Calculated properties

In experiments on bulk LiNbO3 (R3c), the smallest direct gap is 3.9 eV (single crystal, 298 K, direct transition).
Task: estimate the PBE result for the (11-20) surface of ferroelectric LiNbO3 (space group R3c) (7.7 Å film).
Answer: calculated minimum direct energy gap 2.925 eV